First-principles data

HSE06 run on monoclinic ZrO2 [P21/c], Pb on Zr's site, in its lowest form at each charge (remark: the supercell may bias an open shell's anisotropy; not checked against measurements) finished: thermodynamic transition level ε(+1/0) relative to the valence band maximum at a hydrostatic volumetric strain of -1.5% = 0.302 eV, thermodynamic transition level ε(+1/0) relative to the valence band maximum at a hydrostatic volumetric strain of +1.5% = 0.343 eV, defect level E(+1/0) − E_v, (001) biaxial strain of -2% = 0.371 eV, defect level E(+1/0) − E_v, (001) biaxial strain of +2% = 0.343 eV, CTL (+1/0) referenced to the valence band edge at -1% strain, uniaxial loading along [100] = 0.328 eV, CTL (+1/0) referenced to the valence band edge at +1% strain, uniaxial loading along [100] = 0.321 eV
HSE06 run on alpha-Al2O3 [R-3c], H(i), lowest formation energy configuration for each q (remark: not checked against measurements) finished: thermodynamic transition level ε(+1/-1) relative to the valence band maximum at a hydrostatic volumetric strain of -1.5% = 5.524 eV, thermodynamic transition level ε(+1/-1) relative to the valence band maximum at a hydrostatic volumetric strain of +1.5% = 5.475 eV, defect level E(+1/-1) − E_v, (001) biaxial strain of -2% = 5.665 eV, defect level E(+1/-1) − E_v, (001) biaxial strain of +2% = 5.134 eV, (+1/-1) charge transition level above the VBM at -1% strain under uniaxial stress along [100], most favorable defect orientation = 5.537 eV, (+1/-1) charge transition level above the VBM at +1% strain under uniaxial stress along [100], most favorable defect orientation = 5.449 eV
HSE06 run on C [Fd-3m], Cl(C), lowest formation energy configuration for each q (remark: the spin is unsure) finished: thermodynamic transition level ε(0/-1) relative to the valence band maximum at a hydrostatic volumetric strain of -1.5% = 4.000 eV, thermodynamic transition level ε(0/-1) relative to the valence band maximum at a hydrostatic volumetric strain of +1.5% = 3.965 eV, ε(0/-1) − E_VBM at -2% (001) biaxial strain, lowest-energy orientation = 3.778 eV, ε(0/-1) − E_VBM at +2% (001) biaxial strain, lowest-energy orientation = 3.487 eV, (0/-1) charge transition level above the VBM at -1% strain under uniaxial stress along [110], most favorable defect orientation = 3.857 eV, (0/-1) charge transition level above the VBM at +1% strain under uniaxial stress along [110], most favorable defect orientation = 3.729 eV
HSE06 run on hexagonal La2O3 [P-3m1], H(i)-N(O) associate, lowest formation energy configuration for each q (remark: the pair may not be bound; not checked against measurements) finished: thermodynamic transition level ε(0/-2) relative to the valence band maximum at a hydrostatic volumetric strain of -1.5% = 4.115 eV, thermodynamic transition level ε(0/-2) relative to the valence band maximum at a hydrostatic volumetric strain of +1.5% = 4.091 eV, defect level E(0/-2) − E_v, (001) biaxial strain of -2% = 4.111 eV, defect level E(0/-2) − E_v, (001) biaxial strain of +2% = 3.989 eV, CTL (0/-2) referenced to the valence band edge at -1% strain, uniaxial loading along [100] = 4.075 eV, CTL (0/-2) referenced to the valence band edge at +1% strain, uniaxial loading along [100] = 4.086 eV
HSE06 run on anatase (TiO2), V(O)-Al(Ti) associate, lowest formation energy configuration for each q (remark: the supercell may bias an open shell's anisotropy; it may have changed its form; not checked against measurements) finished: thermodynamic transition level ε(+2/+1) relative to the valence band maximum at a hydrostatic volumetric strain of -1.5% = 0.576 eV, defect level E(+2/+1) − E_v, (001) biaxial strain of -2% = 0.629 eV
HSE06 run on 2H-AlN, V(N)-C(N) associate, lowest formation energy configuration for each q (remark: its two charges lie on unlike sites or axes; not checked against measurements) finished: thermodynamic transition level ε(+2/+1) relative to the valence band maximum at a hydrostatic volumetric strain of -1.5% = 1.264 eV, thermodynamic transition level ε(+2/+1) relative to the valence band maximum at a hydrostatic volumetric strain of +1.5% = 1.480 eV, defect level E(+2/+1) − E_v, (001) biaxial strain of -2% = 1.328 eV, defect level E(+2/+1) − E_v, (001) biaxial strain of +2% = 1.400 eV, (+2/+1) charge transition level above the VBM at -1% strain under uniaxial stress along [100], most favorable defect orientation = 1.375 eV, (+2/+1) charge transition level above the VBM at +1% strain under uniaxial stress along [100], most favorable defect orientation = 1.381 eV
HSE06 run on 4H-SiC, Ru(Si), lowest formation energy configuration for each q (remark: not checked against measurements) finished: thermodynamic transition level ε(+1/0) relative to the valence band maximum at a hydrostatic volumetric strain of -1.5% = 0.718 eV, thermodynamic transition level ε(+1/0) relative to the valence band maximum at a hydrostatic volumetric strain of +1.5% = 0.686 eV, defect level E(+1/0) − E_v, (001) biaxial strain of -2% = 0.656 eV, defect level E(+1/0) − E_v, (001) biaxial strain of +2% = 0.584 eV, (+1/0) charge transition level above the VBM at -1% strain under uniaxial stress along [100], most favorable defect orientation = 0.650 eV, (+1/0) charge transition level above the VBM at +1% strain under uniaxial stress along [100], most favorable defect orientation = 0.665 eV
HSE06 run on β-Si3N4 [P63/m], H(i)-P(Si) associate, lowest formation energy configuration for each q (remark: not checked against measurements) finished: thermodynamic transition level ε(0/-2) relative to the valence band maximum at a hydrostatic volumetric strain of -1.5% = 4.369 eV, thermodynamic transition level ε(0/-2) relative to the valence band maximum at a hydrostatic volumetric strain of +1.5% = 4.266 eV, defect level E(0/-2) − E_v, (001) biaxial strain of -2% = 4.243 eV, defect level E(0/-2) − E_v, (001) biaxial strain of +2% = 4.370 eV, (0/-2) charge transition level above the VBM at -1% strain under uniaxial stress along [100], most favorable defect orientation = 4.290 eV, (0/-2) charge transition level above the VBM at +1% strain under uniaxial stress along [100], most favorable defect orientation = 4.316 eV
HSE06 run on ZB GaAs, Mn(Ga), lowest formation energy configuration for each q finished: thermodynamic transition level ε(0/-1) relative to the valence band maximum at a hydrostatic volumetric strain of -1.5% = 0.079 eV, thermodynamic transition level ε(0/-1) relative to the valence band maximum at a hydrostatic volumetric strain of +1.5% = 0.068 eV, ε(0/-1) − E_VBM at -2% (001) biaxial strain, lowest-energy orientation = 0.074 eV, ε(0/-1) − E_VBM at +2% (001) biaxial strain, lowest-energy orientation = 0.022 eV, (0/-1) charge transition level above the VBM at -1% strain under uniaxial stress along [110], most favorable defect orientation = 0.068 eV, (0/-1) charge transition level above the VBM at +1% strain under uniaxial stress along [110], most favorable defect orientation = 0.060 eV
HSE06 run on zinc-blende Si0.5Ge0.5 [F-43m], Cd(Si), chemically ordered alloy, most stable configuration at every charge state (remark: the spin is unsure; not checked against measurements) finished: thermodynamic transition level ε(0/-1) relative to the valence band maximum at a hydrostatic volumetric strain of -1.5% = 0.293 eV, thermodynamic transition level ε(0/-1) relative to the valence band maximum at a hydrostatic volumetric strain of +1.5% = 0.296 eV, ε(0/-1) − E_VBM at -2% (001) biaxial strain, lowest-energy orientation = 0.259 eV, ε(0/-1) − E_VBM at +2% (001) biaxial strain, lowest-energy orientation = 0.124 eV, (0/-1) charge transition level above the VBM at -1% strain under uniaxial stress along [110], most favorable defect orientation = 0.209 eV, (0/-1) charge transition level above the VBM at +1% strain under uniaxial stress along [110], most favorable defect orientation = 0.279 eV
HSE06 run on ordered Hf0.5Zr0.5O2 [Pc], Si(Hf)-C(O) associate, chemically ordered alloy, most stable configuration at every charge state (remark: the supercell may bias an open shell's anisotropy; its two charges lie on unlike sites or axes; a charge isn't stable at this strain; not checked against measurements) finished: thermodynamic transition level ε(+2/+1) relative to the valence band maximum at a hydrostatic volumetric strain of -1.5% = 3.579 eV, defect level E(+2/+1) − E_v, (001) biaxial strain of -2% = 3.771 eV
HSE06 run on wurtzite GaN [P63mc], Ca on Ga's site, in its lowest form at each charge (remark: not checked against measurements) finished: thermodynamic transition level ε(+1/0) relative to the valence band maximum at a hydrostatic volumetric strain of -1.5% = 0.033 eV, thermodynamic transition level ε(+1/0) relative to the valence band maximum at a hydrostatic volumetric strain of +1.5% = 0.062 eV, (+1/0) charge transition level above the VBM at +1% strain under uniaxial stress along [100], most favorable defect orientation = 0.025 eV
HSE06 run on tetragonal rutile SnO2, W(Sn), lowest formation energy configuration for each q (remark: the supercell may bias an open shell's anisotropy; not checked against measurements) finished: thermodynamic transition level ε(+2/+1) relative to the valence band maximum at a hydrostatic volumetric strain of -1.5% = 2.053 eV, thermodynamic transition level ε(+2/+1) relative to the valence band maximum at a hydrostatic volumetric strain of +1.5% = 2.056 eV, defect level E(+2/+1) − E_v, (001) biaxial strain of -2% = 1.987 eV, defect level E(+2/+1) − E_v, (001) biaxial strain of +2% = 2.157 eV, CTL (+2/+1) referenced to the valence band edge at -1% strain, uniaxial loading along [100] = 2.047 eV, CTL (+2/+1) referenced to the valence band edge at +1% strain, uniaxial loading along [100] = 2.064 eV
HSE06 run on InGaZnO4 [P2/m], Si on Ga's site next to Zn on Ga's site, with its cations ordered, in its lowest form at each charge (remark: the supercell may bias an open shell's anisotropy; not checked against measurements) finished: thermodynamic transition level ε(+1/0) relative to the valence band maximum at a hydrostatic volumetric strain of -1.5% = 0.282 eV, thermodynamic transition level ε(+1/0) relative to the valence band maximum at a hydrostatic volumetric strain of +1.5% = 0.382 eV, defect level E(+1/0) − E_v, (001) biaxial strain of -2% = 0.392 eV, defect level E(+1/0) − E_v, (001) biaxial strain of +2% = 0.251 eV, CTL (+1/0) referenced to the valence band edge at -1% strain, uniaxial loading along [100] = 0.341 eV, CTL (+1/0) referenced to the valence band edge at +1% strain, uniaxial loading along [100] = 0.323 eV
HSE06 run on B3 AlAs, As(Al), lowest formation energy configuration for each q (remark: not checked against measurements) finished: thermodynamic transition level ε(+1/0) relative to the valence band maximum at a hydrostatic volumetric strain of -1.5% = 1.134 eV, thermodynamic transition level ε(+1/0) relative to the valence band maximum at a hydrostatic volumetric strain of +1.5% = 1.086 eV, defect level E(+1/0) − E_v, (001) biaxial strain of -2% = 1.061 eV, defect level E(+1/0) − E_v, (001) biaxial strain of +2% = 0.943 eV, CTL (+1/0) referenced to the valence band edge at -1% strain, uniaxial loading along [110] = 1.054 eV, CTL (+1/0) referenced to the valence band edge at +1% strain, uniaxial loading along [110] = 1.068 eV
HSE06 run on diamond-cubic Ge [Fd-3m], vacancy of Ge next to interstitial O, in its lowest form at each charge finished: thermodynamic transition level ε(-1/-2) relative to the valence band maximum at a hydrostatic volumetric strain of -1.5% = 0.609 eV, thermodynamic transition level ε(-1/-2) relative to the valence band maximum at a hydrostatic volumetric strain of +1.5% = 0.569 eV, ε(-1/-2) − E_VBM at -2% (001) biaxial strain, lowest-energy orientation = 0.605 eV, ε(-1/-2) − E_VBM at +2% (001) biaxial strain, lowest-energy orientation = 0.395 eV, (-1/-2) charge transition level above the VBM at -1% strain under uniaxial stress along [110], most favorable defect orientation = 0.508 eV, (-1/-2) charge transition level above the VBM at +1% strain under uniaxial stress along [110], most favorable defect orientation = 0.546 eV